Computed values

amorphous HfO2 with 6.7 OH per nm², reaction O-H* + Ru(EtCp)2 → O-Ru(EtCp)* + EtCpH (Ru(EtCp)2 = bis(ethylcyclopentadienyl)ruthenium) at a full inhibitor layer of trimethoxy(propyl)silane (bound by Si(nPr)(OMe)3 + H* → SiC5H13O2* + CH4O; 2.5 per nm²), less one molecule per cell,, 1.19 nm² cell | ωB97M-V//r²SCAN+rVV10 (remark: not checked against measurements; a surface atom is drawn up, over an unknown barrier; an unconfirmed saddle; one patch of a glass that a learned potential made) | transition-state energy (relative to the separated reactants): 2.62 eV | activation barrier (from the adsorbed state): 3.77 eV | shift of the transition-state energy by the inhibitor (inhibited less uninhibited surface, each at its best site): 1.71 eV
breakdown of CH3NC(C)O already adsorbed on ruthenium (10-11) into CH3NCO* and adsorbed C | harmonic transition-state theory on rev-vdW-DF2 (remark: this method missed its lab check on barriers) | log10 of the forward rate constant in s⁻¹ (200 °C): 6.9 | log10 of the forward rate constant in s⁻¹ (300 °C): 8.0 | log10 of the forward rate constant in s⁻¹ (400 °C): 8.8 | log10 of the backward rate constant in s⁻¹ (300 °C, per site at unit coverages): 1.5
heavily As-doped Si3Ge (P-4m2) with 3.12% substitution on the Ge sublattice (3.8×10²⁰ cm⁻³), non-SOC calculation, ordered alloy host at its undoped r2SCAN lattice constants, periodic neutral impurity array | LAK on r²SCAN geometries (remark: not checked against measurements; the sampled k-points may miss some valleys) | Fermi level above the conduction band edge: 0.277 eV
fcc Cu symmetric tilt Σ5 (310)/[001] GB with Bi solute, Cu substitutional site, 2.1 Å off the boundary plane, 1 solute/0.81 nm² | r2SCAN (remark: this method missed its lab check) | segregation energy from a substitutional site in bulk Cu (negative if bound): -0.65 eV
amorphous indium gallium zinc oxide with an atomic ratio of In:Ga:Zn = 3:1:1, O atom (bonded to 3 In and 1 Zn; 3.02 Å from the defect) at an O vacancy (charge 0; the missing O was bonded to 2 In and 1 Ga; nearest metals Ga at 1.6 Å, In at 1.9 Å, In at 2.6 Å, In at 3.5 Å and In at 3.7 Å) | LAK on r²SCAN geometries (remark: such values missed their lab check; a learned potential made the glass; it may ionize in a larger cell) | quadrupole coupling C_Q of ¹⁷O: 2.27 MHz
α-aluminum oxide, tungsten substitutional on aluminum (W_Al), ground-state structure at each charge state q | HSE06 (remark: not checked against measurements) | relaxation volume (charge 0): 9.7 Å³
SiO2/Si0.25Ge0.75(001) with the substrate at its relaxed lattice constant, Si atom (bonded to 2 O at 1.62 to 1.64 Å and 2 Si at 2.34 to 2.37 Å; 0.2 Å into the amorphous SiO2 from the interface) in a stack | HSE06 (remark: one small model of the interface; the alloy is an ordered stand-in) | intrinsic-atomic-orbital (IAO) charge of Si (ground state): 0.97 e
AlMe2Cl adsorbed on β-Si3N4(10-10) with 4.5 NH2 and 4.5 NH per nm², coverage 0.76 per nm², intact | RPBE-D3//r²SCAN+rVV10 (remark: not checked against measurements) | adsorption energy (against half a free [AlMe2Cl]2 molecule): -1.23 eV
Hf3Sb in I-4, tetragonal, r²SCAN geometry | r²SCAN+SOC + Boltzmann transport with a constant relaxation time (remark: the same calculation in r2SCAN missed its lab check on Hall coefficients for a constant mean free path; so anisotropic that a polycrystal's value can lie far from the mean) | ordinary weak-field Hall coefficient at 295 K (negative if electron-like) (field along a): -15.8 ×10⁻¹⁰ m³/C | ordinary weak-field Hall coefficient at 295 K (negative if electron-like) (field along c): -6.52 ×10⁻¹⁰ m³/C | ordinary weak-field Hall coefficient at 295 K (negative if electron-like) (averaged over directions): -12.7 ×10⁻¹⁰ m³/C
single gas-phase pair of neutral Mg and Tl atoms, lowest electronic state found, unrestricted calculation | scalar-relativistic PBE0 (remark: unlike r2SCAN's) | net number of unpaired spins (1.8 Å apart): 1
ZnInGaO4 (indium gallium zinc oxide) in R3m, rhombohedral, scandium substitutional on indium (Sc_In), ordered model, q = 0, defect density 1e20 cm⁻³, orientational average | PBEsol (partly with r²SCAN force constants) + T-matrix and Boltzmann transport (remark: the same calculation in r2SCAN missed its lab check; the real, disordered material conducts heat much less well; probably a little high, from the phonon mesh) | reduction of the lattice thermal conductivity at 300 K: 5.3 % | added thermal resistivity at 300 K: 2.4 m K/kW
a free-standing (101) film of 5 cation layers cut from monoclinic (P21/c) ZrO2, bare | r²SCAN+rVV10 (remark: not checked against measurements) | surface energy (mean of both faces): 1.91 J/m2 | energy relative to the bulk monoclinic (P21/c) phase: 990.7 meV per cation | magnitude of the difference between its faces' vacuum levels: 0.00 eV